DFT results

Formula; Symmetry; Theory; Calculated direct band gap [eV]
ordered InSe0.75S0.25; P3m1, no. 156; PBE+D3(BJ); 0.371